DFT results

crystal; symmetry; case; functional; result
Sr(OH)F·H2O; Pmc2_1; compare: mixture; DFT-PBE; band gap in PBE 5.12 eV
NaPF6; R-3; -; hybrid DFT (HSE06); theoretical least direct gap 10.19 eV